{"formula": "BN", "sg": "Fmm2", "case": "at 1.5 GPa", "xc": "AK13", "theoretical band gap [eV]": 4.57, "experimental value": "BN (phase not stated) at ambient pressure: band gap = 6.0 eV"}
{"formula": "AgMgSr2", "sg": "Amm2", "xc": "r2SCAN", "theoretical band gap [eV]": 0.00}
{"formula": "Ag2Nb3", "sg": "Fmmm", "xc": "HISS", "theoretical band gap [eV]": 0.00}
{"formula": "Al2Nb2Ru5Ti", "sg": "P4/mmm", "xc": "LDA", "theoretical band gap [eV]": 0.00}
{"formula": "ScAl4P3Se3", "sg": "Pmm2", "xc": "RS-DDH", "theoretical band gap [eV]": 1.52}
{"formula": "CdPtV6", "sg": "Pm-3", "xc": "HSE06", "theoretical band gap [eV]": 0.00}
{"formula": "KNbO3", "sg": "Amm2", "case": "under +1.12% shear between [001] and [100]", "xc": "GW (G0W0@r²SCAN)", "theoretical band gap [eV]": 3.58}
{"formula": "Na2TiF6", "sg": "P-62m", "case": "on the lattice of Na2ZrF6", "xc": "HSE03", "theoretical band gap [eV]": 5.58}